First-principles data

decomposition of surface-bound CH2CH(CH2)O to surface-bound CH2CHCH2 and oxygen adatom on Mo(111) by rev-vdW-DF2 => C-O bond length in the transition state (breaking bond) 1.84 Å, absolute value of the transition-state imaginary frequency, frozen slab 420 cm^-1, Q_ads^TS (Bader, net) -1.40 e, change in forward activation energy on including zero-point energy -0.05 eV